r2SCAN+rVV10 predicts that triclinic LiCaSnCl₅ (P1) has a cell volume per atom of 27.8 Å3/atom.
r2SCAN meta-GGA gives monoclinic Y₂MoO₆ (temperature: 300) a c-axis κ_lat at 300 K from first-principles Boltzmann transport (r²SCAN) of 3.45 W/m·K.
r2SCAN meta-GGA predicts that rhombohedral BiTeF (R3̄m) has a magnetization M of 0.00 μ_B/atom.
r2SCAN+rVV10 gives rhombohedral Cu₆HfTaTe₇I (R3m) (temperature: 300) a LTC in the direction of easiest heat flow at 300 K from the phonon Boltzmann equation at the r2SCAN level of 1.86 W/m·K, a r2SCAN-BTE orientationally averaged lattice thermal conductivity at 300 K in the isotopically pure limit of 1.53 W/m·K, a proportion of heat-carrying phonon scattering due to four-phonon interactions in an r2SCAN BTE calculation at 300 K of 12.2 %, a phonon mean free path at 50% cumulative lattice thermal conductivity at 300 K (BTE, r2SCAN) of 44.7 nm, a r2SCAN phonon thermal conductivity in the a direction at 300 K from Boltzmann transport theory of 1.36 W/m·K and a component of the lattice thermal conductivity tensor along b at 300 K (DFT-r2SCAN, BTE) of 1.36 W/m·K.
MPB, on r2SCAN+rVV10 with the gap of HSE06 predicts that monoclinic ordered In₂Te₃.₅Se₁.₅ (Pm) has a minimum waveguide pitch (two guides, λ = 1550 nm) of 874 nm.
Meep, on r2SCAN predicts that NaLaAl4Si4 (P2/m) has an extinction ratio of the wire-grid polariser at a wavelength of 365 nm of 40.1 dB and a wire-grid polarizer transmittance at 365 nm of 64 %.
r2SCAN meta-GGA gives Sc8Co7Rh (Pm-3m) a site magnetic moment (max.) of 1.24 μB, a Js of 0.01 T, an unsigned degree of spin polarisation at EF of 8 % and an energy of the lowest non-ferromagnetic order relative to the ferromagnetic state of -20 meV per magnetic atom.
r2SCAN+rVV10 predicts that Mg3H2O2 (R-3m) has a cell volume per atom of 9.7 Å3/atom.
r2SCAN+rVV10, from the optical spectrum predicts that tetragonal Ba₂SnSbO₆ (P4/mmm) has an intraband plasma frequency of 2.04 eV.
HSE06 hybrid DFT gives orthorhombic Cs₂PbMgTe₄ (Fddd) a computed lowest direct bandgap of 1.17 eV and a computed Eg^SOC of 1.10 eV.
r2SCAN meta-GGA predicts that Li2MgSiO4 (I-4) (temperature: 300) has a LTC in the direction of easiest heat flow at 300 K from the phonon Boltzmann equation at the r2SCAN level of 21.81 W/m·K, a r2SCAN-BTE orientationally averaged lattice thermal conductivity at 300 K in the isotopically pure limit of 17.72 W/m·K, a proportion of heat-carrying phonon scattering due to four-phonon interactions in an r2SCAN BTE calculation at 300 K of 4.7 %, a phonon mean free path at 50% cumulative lattice thermal conductivity at 300 K (BTE, r2SCAN) of 40.0 nm, a r2SCAN phonon thermal conductivity in the a direction at 300 K from Boltzmann transport theory of 15.17 W/m·K and a component of the lattice thermal conductivity tensor along b at 300 K (DFT-r2SCAN, BTE) of 15.17 W/m·K.
GGA-PBEsol gives the (113) surface plane of tetragonal LiNiRhSb (P4/nmm) (NSP calculation) an E_surf of 1.30 J/m2.
r2SCAN meta-GGA predicts that orthorhombic Cs₇GaAs₂ (Immm) has a volumetric mass density of 2.59 g cm⁻³, an E_compound − E_competing phases of 45 meV per atom, a cohesive energy of 1.68 eV atom⁻¹ and a Fermi-level density of states of 0.55 per eV per atom.
Boltzmann equation in the hybrid HSE06 predicts that monoclinic TlBaLaSc₂Se₂S₄ (Cc) (temperature: 300) has a HSE06-BTE ⟨κl⟩ at 300 K of 0.64 W/m·K, a lattice contribution to the thermal conductivity at 300 K, minimized over direction (Boltzmann equation, HSE06 hybrid functional) of 0.44 W/m·K, a lattice thermal conductivity anisotropy ratio κ_max/κ_min at 300 K (BTE, HSE06) of 2.02, a mode-averaged phonon linewidth normalized by frequency at 300 K with the HSE06 hybrid functional of 4.0 % and a relative coherence contribution to the lattice thermal conductivity at 300 K (HSE06) of 39 %.
r2SCAN meta-GGA predicts that Sc2MgIr2Sb2 (P-4m2) has a volumetric mass density of 9.25 g cm⁻³, an E_compound − E_competing phases of 82 meV per atom and a cohesive energy of 4.97 eV atom⁻¹.
r2SCAN meta-GGA predicts that the (112̄0) surface plane of trigonal Sc₂Ru₃In (P3̄m1) has a WF of 4.28 eV.